Computed values

ScPd2Ga on Ge(001) by DFT (r2SCAN) -> areal energy density of the interface 0.61 J/m²
P6/mmm SrPd5(0001) on R-3m NaLuS2(10-14) by r²SCAN+rVV10 (remark: this method failed a lab check: work of separation) -> interfacial work of separation 1.57 J/m²